Q: What does PBEsol on HSE06 geometries give for the Cr_Al defect in AlN (charge -2, spin 5/2, about C3v symmetry, nucleus: N with 3 Al at 1.82 Å and 1 Cr at 2.13 Å, 2.13 Å from the atom with the most spin)?
A: The a_iso(¹⁴N) is -1.27 MHz, the ¹⁴N anisotropic hyperfine constant b (A∥ = a + 2b) is -0.19 MHz, the ¹⁴N nuclear quadrupole coupling constant is 0.21 MHz and the net spin within the atom's Voronoi cell is 0.080 electrons.